Simulation summary

crystal & space group & system & theory & remark & ionization potential [eV] \\
\hline
In4NPAs2 & R3m & (11-20)-oriented surface, 10.2 Å film & DFT-PBEsol & - & 5.0 \\
Bi2Sb2SeTe5 & - & sheet & hybrid DFT (HSE06) & - & 5.4 \\
MgCd2SeTe2 & Cm & (010) surface, 4.5 Å film & DFT-PBEsol & - & 5.7 \\
ordered Hf0.5Zr0.5O2 & P21/m & (001)-oriented surface, 14.3 Å film & HSE06@PBE & doubtful: the cells may differ in a second way, such as a distortion that only some of them made, so their differences needn't come from the stated change & 6.9 \\
NaLiAsPN4 & I-4 & (100)-oriented surface, 12.4 Å film & DFT-PBEsol & - & 4.5 \\
Al2NP & P3m1 & (11-20)-oriented surface, 7.0 Å film & revPBE & - & 5.3 \\
ordered Sn0.5Si0.5O2 & Cmmm & (010)-oriented surface, 12.9 Å film & HSE06@PBE & - & 8.6 \\
WS2 & - & nanosheet & DFT-PBE & - & 5.7 \\
Ge3Si & P63mc & (10-10) surface, 10.2 Å film, hydrogen-capped & PBE+D3(BJ) & - & 4.4 \\
TiSnTeSSe2 & - & nanosheet & hybrid DFT (HSE06) & doubtful: the step to a band edge, which was taken from another method's bands, may not hold here & 5.9 \\
TiNbO4 & Pnc2 & (010) surface, 9.3 Å film & DFT (r2SCAN) & - & 4.6 \\
NaCdSb & Pnma & (010)-oriented surface, 4.7 Å film & DFT (LDA) & - & 4.1 \\
MoSeTe & P63mc & nanosheet, 1 layer & rev-vdW-DF2 & doubtful & 5.7 \\
InGaNSb & P3m1 & (11-20)-oriented surface, 5.8 Å film & DFT-PBE & - & 4.5 \\
GeSiO4 & P21 & (001) surface, 7.0 Å film & DFT-PBEsol & - & 8.1 \\
ordered ZnS0.5Se0.5 & R3m & (11-20)-oriented surface, 5.8 Å film & DFT-PBE & - & 5.8 \\